HSE06 predicts that silver on a lattice site in cubic diamond (C) (charge -1, spin 1, about C3v symmetry, nucleus: Ag with 12 C at 1.89 to 2.57 Å, part of the defect and with the most spin) (remark: transition-metal guests' couplings missed their lab check; the orbital term is left out, and may be large) has a ¹⁰⁷Ag dipolar hyperfine coupling T (A∥ = a_iso + 2T) of 18.7 MHz.
PBEsol on HSE06 geometries gives silicon-site silver in zinc-blende Si0.5Ge0.5 (an ordered alloy, charge -1, spin 1, about C3v symmetry, nucleus: Ag with 4 Ge at 2.44 to 2.51 Å, part of the defect and with the most spin) (remark: transition-metal guests' couplings missed their lab check; the ground state is unsure; the orbital term is left out, and may be large) a ¹⁰⁷Ag dipolar hyperfine coupling T (A∥ = a_iso + 2T) of 5.86 MHz.
r2SCAN on HSE06 geometries gives gallium-site silver in β-Ga2O3 (space group #12) (charge 0, spin 1, on the Ga site with 6 O at a mean 2.00 Å, about Cs symmetry, nucleus: Ag with 6 O at 2.08 to 2.18 Å, part of the defect and with the most spin) (remark: transition-metal guests' couplings missed their lab check; the orbital term is left out, and may be large) a ¹⁰⁷Ag dipolar hyperfine coupling T (A∥ = a_iso + 2T) of 2.68 MHz.